Formula  System  Method  Intrinsic atomic orbital charge on the central In [e]  Intrinsic atomic orbital charge on the leaving Sb [e]
the second transition state in the aqueous cleavage of the In-Sb bond of In(OH)2(H2O)-SbH2 (a cluster model of InSb) by water  3 further explicit waters, in pure water, hydrolysis; at this point: H transfer  ωB97M-V/SMD//B3LYP-D4  1.57  -0.09